First-principles data

According to DFT (PBEsol), SrMgGa2 (Fm-3m) has a K0 of 41 GPa.

According to DFT (PBEsol), SnGe4Pb (P3m1) has a K0 of 51 GPa.